Al4Cu3SmO12 in Im-3 by r2SCAN+U => incompressibility 231 GPa
Co2CaO4 in Pmmn by r2SCAN+U => incompressibility 164 GPa
Mn2MgBaO6 in P-31m by r2SCAN => incompressibility 107 GPa
Tl3InSb2Te2Se4 in P2/m by r2SCAN => incompressibility 28 GPa
Al4Ir3Os in Im-3m by PBEsol => incompressibility 251 GPa
Mo3C2 in C2/m by r2SCAN => incompressibility 252 GPa
Mg3Sc4O8 in R-3m by r2SCAN => incompressibility 148 GPa
Zr2CCl2 in P-3m1 by r2SCAN+D4 => incompressibility 51 GPa
Mn2MoVSi2 in P-62m by r2SCAN => incompressibility 165 GPa
CaNd3Te4 in R-3m by r2SCAN => incompressibility 55 GPa
BeRbPO4 in Pna21 by r2SCAN => incompressibility 65 GPa
Mo2MgO4 in Fd-3m by r2SCAN+U => incompressibility 158 GPa